{"formula": "Ru(PF3) adsorbed on Al/Ru-terminated RuAl(110)", "xc": "rev-vdW-DF2", "shortest bond from adsorbate Ru to surface Ru [Å]": 2.29, "shortest bond from adsorbate Ru to surface Al [Å]": 2.60, "Ru-P bond length within the adsorbate [Å]": 2.25, "F-P bond length within the adsorbate [Å]": 1.58}